At the r²SCAN+rVV10//rev-vdW-DF2 level, the NH2 adsorbate on molybdenum (110) with ethylbenzene preadsorbed at an areal density of 1.1 nm⁻² (1.75 nm² cell, PhEt: ethylbenzene) (remark: the same calculation in rev-vdW-DF2 missed its lab check on clean surfaces; the clean surface's cell may differ in width) shows a change in adsorption energy from the clean surface (positive if weaker) of 0.04 eV.
According to r²SCAN+rVV10//rev-vdW-DF2, HCOO on Ru(0001) in the presence of preadsorbed EtCp (1.9 ligands/nm²) (1.59 nm² cell) (remark: the same calculation in rev-vdW-DF2 missed its lab check on clean surfaces; the clean surface's cell may differ in width) has a change in adsorption energy from the clean surface (positive if weaker) of -0.19 eV.
At the optB88-vdW//rev-vdW-DF2 level, O2 adsorbed on Rh(111) precovered with 6.0 O per nm² (1.01 nm² cell) (remark: the same calculation in rev-vdW-DF2 missed its lab check on clean surfaces; an adsorbed state may be short-lived) shows a change in adsorption energy from the clean surface (positive if weaker) of 0.37 eV.